At the PBE+D3(BJ) level, 1T-SnSe2 in P-3m1 (remark: doubtful: the gap is so narrow that the bands may be inverted) shows an effective mass of electrons of 0.25 m_0. In the lab, SnSe2 (P-3m1) shows an electron mass of 0.4 m_e (single crystal, effective mass, n-type, uncertainty 0.2).